Computed values

When rock-salt CoO (space group Fm-3m) (-1.6% biaxial strain in the (110) plane) is calculated with SOGGA (remark: not the ground state), the calculated bandgap is 0.00 eV. When HfTiVTe6 (space group P3m1) (+1.6% biaxial strain in the (0001) plane, other dimensions held) is calculated with PBEsol+DMFT, the calculated bandgap is 0.00 eV. We ran DFT-r2SCAN on Ni2LaN4 (space group No. 88) and found that its calculated bandgap is 0.00 eV. We ran M06-SX on ScLiTe2 (space group No. 51) and found that its calculated bandgap is 0.19 eV. We ran DFT-HSE06 on ZrWSe4 (space group P2/m) and found that its calculated bandgap is 0.00 eV. When BiAg6Au2 (space group No. 71) (at 1.5 GPa) is calculated with DFT-HSE06, the calculated bandgap is 0.00 eV. When MgGeAl2In2O8 (space group Cm) is calculated with DD-r2SCANH, the calculated bandgap is 3.71 eV. When MgCa5Te5S (space group No. 8) (+1.5% biaxial strain in the (100) plane, other dimensions held) is calculated with HSE12, the calculated bandgap is 2.71 eV.